Calculated properties

Ag5Pt (#65) by r2SCAN+rVV10 => volume 17 A^3/atom
Cu2HgSnSe3Te (#8), under biaxial strain of -1.5% in the (010) plane by PET-OMAD-S (machine-learned potential) => volume 25 A^3/atom